Computed values

low-density amorphous structure of InGaZnO4 at 5.53 grams per cubic centimetre, O atom (bonded to 1 In and 2 Ga; 3.84 Å from the defect) at interstitial H (charge -1; as a hydroxyl; nearest metals Zn at 2.3 Å, In at 2.6 Å, Zn at 2.9 Å, In at 2.9 Å and Ga at 2.9 Å) by r2SCAN (remark: not checked against measurements; a learned potential made the glass; metals trap two of the electrons, and in HSE06 such forms are almost never as stable as charge +1; without the cell's charged background, about 0.2 eV higher per unit of positive charge; with the core hole its sign may differ) -> O 1s BE shift (initial state only) vs. mean O BE of the defect-free film 1.03 eV, initial-state ΔBE(O 1s) vs. the same atom without the defect 0.28 eV